DFT results

cleavage of the Si–C bond in Si(OSiH$_3$)$_3$-CH$_3$, a molecular model of low-k organosilicate glass, by the F⁻ ion in water (3 additional explicit water molecules, 1 M etchant, associative mechanism) was studied in ωB97M-V/SMD//B3LYP-D4 (remark: this method missed its lab check), where its electronic complexation energy (reactant complex minus separated reactants) equals -29.3 kJ/mol, its electronic energy of transition state 1 (silicon–fluorine bond formation) referenced to the infinitely separated reactants equals -23.8 kJ/mol, its electronic energy change on forming the intermediate adduct from the isolated reactants equals -35.2 kJ/mol, its electronic energy of the second transition state relative to the separated reactants (Si-O forms, Si-C breaks and H transfer) equals 107.4 kJ/mol and its electronic energy of the exit-channel complex relative to the separated-reactant asymptote equals -135.9 kJ/mol.

The reaction SiH3CH3(g) → SiH2CH3* + H* (dissociative adsorption) at the two atoms of one dimer (bare Si and bare Si) on clean Si(001)-2×1 with one Sn atom at the nearest top-layer site of the same type, not bonded to the site (slab model with a 2.36 nm² lateral cell) was studied in HSE06-D3(BJ)//r2SCAN+rVV10 (remark: r2SCAN+rVV10 missed its lab check on barriers), where its energy barrier measured from the adsorbed state equals 0.39 eV, its relative energy of the transition state (zero = separated reactants) equals -0.36 eV and its reverse reaction barrier equals 2.01 eV.

Substitutional Na on the Hf site (Na$_{Hf}$) in monoclinic HfO$_2$ (space group P2$_1$/c, no. 14) (spin-polarized, total moment 0 μB at charge state -1 and 1 μB at charge state -2) was studied in DFT (r2SCAN) (remark: one charge is never the lowest (negative U); from an extrapolated curve; such values missed their lab check), where its relaxation energy in charge state -1, from the equilibrium geometry of charge state -2 equals 2.24 eV and its relaxation energy in charge state -2, from the equilibrium geometry of charge state -1 equals 4.49 eV.

the gas-phase ligand exchange Mo(CH2CHCH2)Cp(CO)2 + Al(CH3)3 → Mo(CH2CHCH2)(CH3)(CO)2 + Al(CH3)2Cp was studied in ωB97X-D3(BJ), where its Mo-C bond length in the first product (bond formed by the reaction) equals 2.10 angstrom, its Mayer bond order between the newly bonded Mo and C atoms in the first product equals 1.00, its net atomic charge of Mo in the first product by Hirshfeld partitioning equals 0.50 e, its new Al–C bond length in the second product equals 2.26 angstrom, its Mayer bond index for the Al-C bond formed in the second product equals 1.88 and its net charge on Al in the second product from Hirshfeld population analysis equals 0.50 e.

Within DFT-PBEsol, ε-Ti$_2$N (space group P4$_2$/mnm, no. 136) (remark: not checked against measurements) is found to have an areal ballistic conductance for transport normal to the (001) plane of 0.822 ×10¹⁵ S/m², an areal ballistic conductance for transport normal to the (100) plane of 0.454 ×10¹⁵ S/m², an areal ballistic conductance for transport normal to the (110) plane of 0.450 ×10¹⁵ S/m², an areal ballistic conductance for transport normal to the (101) plane of 0.746 ×10¹⁵ S/m², an areal ballistic conductance for transport normal to the (111) plane of 0.699 ×10¹⁵ S/m² and an average Sharvin conductance per unit area over all plane orientations of 0.597 ×10¹⁵ S/m².

Within LAK, Ni$_5$Ge$_3$ (space group C2/c, no. 15) (r2SCAN-relaxed structure, c < b < a) is found to have an average carrier speed at the Fermi level of 3.52 ×10⁵ m/s.

Within RPBE, an ordered alloy with Ti on 1 of 16 Si sites in Si (space group Fd-3m) (neutral Si15Ti cell of symmetry F-43m, in shear on (111) along [11-2], other stresses relaxed) is found to have a shear stress based on instantaneous area at a shear strain γ of 19.2% of 5.20 GPa, a shear stress based on instantaneous area at a shear strain γ of 21% of 5.16 GPa, a shear stress based on instantaneous area at a shear strain γ of 22.8% of 5.07 GPa and a shear stress based on instantaneous area at a shear strain γ of 24.5% of 4.91 GPa.

Within HSE06 on r2SCAN+rVV10 geometries, cadmium-doped ZrO$_2$ in the polar Pca2_1 phase, Cd on 6.25% of cation sites with compensating V_O on 3.12% of O sites (σ = 0, Zr$_{30}$Cd$_2$O$_{62}$ SQS (one configuration), lowest path found for P reversal of 32 f.u., no constraint on the path) (remark: not checked against measurements) is found to have a ΔE$_{sw}$ (switching barrier) of 36.2 meV per formula unit.

Within PBEsol ΔSCF on HSE06 geometries, a Si atom (bonded to 4 Si at 2.35 to 2.36 Å; 2.5 Å from the defect's centre; 8.4 Å into the Si from the interface) at interstitial H (charge -1; 8.2 Å into the Si from the interface) in a stack of SiO$_2$/Si(110) interface (remark: atoms' shifts narrowly missed their lab check; one small model of the interface; the frozen core made Si's shifts 12% too large in test molecules) is found to have a Si 2p CLS vs. the same atom with the defect absent of -0.32 eV, an initial-state component of the Si 2p CLS vs. the same atom in the defect-free cell of -0.32 eV and a screening part of the defect-induced Si 2p core-level shift (same atom, with vs. without the defect) of 0.00 eV.

The reaction [C4H9S]* + Hf(NMe2)4 → NMe2* + [C4H9S]Hf(NMe2)3 (Hf(NMe2)4 = tetrakis(dimethylamido)hafnium) at a full inhibitor layer of butanethiol (bound by BuSH → C4H9S* + H*; 0.7 per nm²) on amorphous SiO$_2$ after drying, with exposed, strained Si and a free OH coverage of 1.4 per nm² (1.45 nm² of surface per supercell) was studied in optB88-vdW//r2SCAN+rVV10 (remark: not checked against measurements; one patch of a glass that a learned potential made; the separated products may be too high; the slab has a lower form), where its reaction energy from the separated reactants to the separated products equals -0.12 eV.

cyclic CH$_2$CH$_2$CH$_2$CH$_2$CH$_2$CH$_2$CHCH adsorbed on the Ru(0001) surface was studied in rev-vdW-DF2, where its d(C_ads–Ru_surf), shortest equals 2.18 angstrom, its d(H_ads–Ru_surf), shortest equals 1.90 angstrom, its longest carbon-hydrogen bond length in the adsorbate equals 1.17 angstrom and its longest C-C bond length in the adsorbate equals 1.54 angstrom.

Substitutional Mg on the W site (Mg$_{W}$) in 2H-WSe$_2$ was studied in DD-RSH-CAM, where its maximum stable charge state, q$_{max}$ equals 0.00 e and its minimum stable charge state equals -2 e.

the reaction Sc(C$_2$H$_5$)I$_2$* + H* → ScI$_2$* + C$_2$H$_6$* on the Al/Sc-terminated Al$_3$Sc(111) surface was studied in r2SCAN+rVV10//rev-vdW-DF2 (remark: the same calculation in rev-vdW-DF2 missed its lab check; the saddle is only one stage's, and another may be higher; DFT didn't follow the whole path), where its barrier height from the separately adsorbed reactants equals 0.78 eV.

Within CCSD(T)//ωB97X-D3(BJ), dissociative electron attachment to gas-phase SBr$_2$ yielding Br⁻ and SBr (remark: not checked against measurements) is found to have a thermochemical onset at 0 K of -1.25 eV.

A Cl atom (bonded to Si) of intact adsorbed SiCl4 on clean Mo(110) (areal coverage of 0.89 per square nanometer) was studied in r2SCAN on r2SCAN+rVV10 geometries (remark: at best metastable, as a reacted form is lower; a charge-transfer final state, so the main line may lie higher), where its Bader atomic charge q(Cl) in the core-hole final state, hole charge counted equals -0.12 e and its number of electrons gained by the adsorbate on core-hole formation from Bader analysis, which overestimates the charge transfer equals 0.86.

An O atom (bonded to 2 Ga and 2 Zn at 1.85 to 2.08 Å) in amorphous phase of InGaZnO$_4$ (270 K/ps quench) (no defects, quench #8) was studied in r2SCAN with semicore states (remark: such values missed their lab check; a learned potential made the glass), where its NQCC C_Q for ¹⁷O equals -2.95 MHz.